[DFT-HSE06] YSc2Hf3N6 (C2/m), (010) surface, 14.4 Å film: work function = 2.47 eV
[DFT-HSE06] Sc2ZrN3 (#71), (001) slab, 4.8 Å film (remark: doubtful): work function = 2.14 eV
[HSE12] ScZr8 (P6/mmm), (10-10) surface, 14.9 Å film: work function = 4.37 eV
[DFT-PBEsol] Ni2Au3CuSn6 (#162), (11-20) slab, 3.6 Å film: work function = 4.55 eV
[HSEsol] TiPt2Zn2 (#12), (110) slab, 9.8 Å film: work function = 4.95 eV
[r2SCAN+SOC] W2MoGe2Si4 (#107), (110) slab, 6.9 Å film: work function = 4.31 eV
[HSE12s] Ta3B2 (P4/mbm), (101) surface, 4.3 Å film: work function = 3.79 eV
[DFT-r2SCAN] HfCoGe (#62), (100) slab, 6.4 Å film: work function = 4.65 eV
[DFT-HSE06] RuO2 (#12), (100) slab, 20.7 Å film: work function = 6.05 eV [experiment: RuO2 (P42/mnm): work function = 4.95 eV (uniformly oxidised above 600 C)]
[HSE12] IrZnIn2 (#194), (0001) slab, 8.6 Å film: work function = 3.58 eV
[DFT-PBEsol] MoPd5, (10-10)-cut slab, about 8 Å thick ({11-20} on the underlying hexagonal axes), with Ni for the outermost Pd: work function = 4.93 eV
[BEEF-vdW] TiAl5 (#65), (010) slab, 12.5 Å film: work function = 4.49 eV
[r2SCAN+SOC] Ca4Ag2InGa (R-3m), (11-20) surface, 7.8 Å film: work function = 3.34 eV
[DFT-HSE06] FeIr3Ga2 (#123), (101) slab, 11.4 Å film: work function = 4.52 eV
[rMS-RPBEl] Mn3Sb, (111)-cut slab, about 9 Å thick: work function = 3.90 eV
[r2SCAN+rVV10] YScAg4 (#123), (101) slab, 10.0 Å film: work function = 4.27 eV